Simulation summary

HfSiO$_{4}$/Si(001), mean line of the regular Si atoms inside the amorphous HfSiO4 in a stack
functional: PBEsol on HSE06 geometries
remark: one small model of the interface; the frozen core made Si's shifts 12% too large in test molecules
SD of the initial-state Si 2p CLS over atomic sites: 0.26 eV